DFT results

r2SCAN meta-GGA predicts that orthorhombic ScLa<sub>3</sub>S<sub>6</sub> (space group Pnnm) has a bulk elastic modulus of 76 GPa.

r2SCAN meta-GGA gives triclinic Zr<sub>4</sub>O<sub>5</sub>N<sub>2</sub> (space group P1) a single-crystal elastic constant C45 of -28.3 GPa, a single-crystal elastic constant C46 of -0.1 GPa and a single-crystal elastic constant C56 of -1.0 GPa.

r2SCAN meta-GGA predicts that Th4Si3S (space group I4/mmm) has a volume per atom of 27 Å³/atom.

r2SCAN meta-GGA gives MnNi2Rh (space group P4/mmm) a modulus of rigidity of 82.5 GPa, a tensile modulus of 214 GPa, a Poisson's ratio ν of 0.30, a theoretical density of 9.42 g/cc, a modulus of hydrostatic compression of 175 GPa and a universal elastic anisotropy (A<sub>U</sub>) of 1.8.

r2SCAN meta-GGA gives fingerite (V<sub>6</sub>Cu<sub>11</sub>O<sub>26</sub>) a single-crystal elastic constant C24 of -2.6 GPa, a single-crystal elastic constant C25 of 2.9 GPa, a single-crystal elastic constant C26 of 16.6 GPa, a single-crystal elastic constant C34 of -6.6 GPa, a single-crystal elastic constant C35 of -1.4 GPa and a single-crystal elastic constant C36 of 11.7 GPa.

r2SCAN meta-GGA predicts that orthorhombic Nb<sub>3</sub>BP (space group Cmcm) has a modulus of rigidity of 110 GPa, a tensile modulus of 281 GPa, a Poisson's ratio ν of 0.28, a theoretical density of 7.30 g/cc, a modulus of hydrostatic compression of 208 GPa and a universal elastic anisotropy (A<sub>U</sub>) of 0.52.

r2SCAN+U shifted to the HSE06 gap gives trigonal VBaNaF<sub>6</sub> (space group P312) a n<sub>∞</sub> of 1.44, a high-frequency dielectric constant of 2.07, an index of refraction at 589 nm of 1.45, a Δn(λ → ∞) of 0.002, a double refraction for 589 nm light of 0.002 and an Abbe's number of 78.

r2SCAN meta-GGA gives Ba4Au9In13 (space group P-6m2) a calculated VBM–CBM gap of 0.0 eV.

r2SCAN shifted to the HSE06 gap with spin–orbit coupling gives monoclinic Pb<sub>2</sub>K<sub>2</sub>RbF<sub>7</sub> (space group C2/m) a principal refractive index at 589 nm (4° from a) of 1.62, a refractive index n<sub>b</sub> at 589 nm of 1.62 and an index of refraction at 589 nm almost perpendicular to the ab-plane of 1.63.

r2SCAN+rVV10 predicts that orthorhombic Fr<sub>5</sub>IBr<sub>4</sub> (space group Immm) has a volume per atom of 52 Å³/atom.

r2SCAN meta-GGA gives CrMnB3 (space group Cmcm) an EFG V<sub>zz</sub> (Cr) of 2.29 ×10²¹ V/m², an EFG asymmetry parameter η at the Cr site of 0.36, a magnitude of e²qQ/h at the Cr site of 8.31 MHz, a highest pure quadrupole resonance frequency of chromium of 4.24 MHz, an EFG V<sub>zz</sub> (Mn) of -0.89 ×10²¹ V/m² and an EFG asymmetry parameter η at the Mn site of 0.57.

HSE06 hybrid DFT predicts that tetragonal MnCu<sub>4</sub>Te<sub>4</sub> (space group I-42m) has a calculated VBM–CBM gap of 0.0 eV.